| Formula | Space group | System | Theory | Calculated smallest direct gap [eV] |
|---|---|---|---|---|
| NaLiBe₂As₂ (sodium lithium beryllium arsenide) | P3̄m1 | (112̄0) face, slab thickness = 3.8 Å | LDA | 1.620 |
| InBiS (indium bismuth sulfide) | C2/m | 2D sheet, number of layers: 5 | r²SCAN+D3(BJ) | 0.897 |
| Cd₅S₄Se | I4̄ | (100) face, slab thickness = 9.3 Å | HISS+SOC | 2.405 |
| ZnPS₃ | R3̄ | - | BEEF-vdW | 2.439 |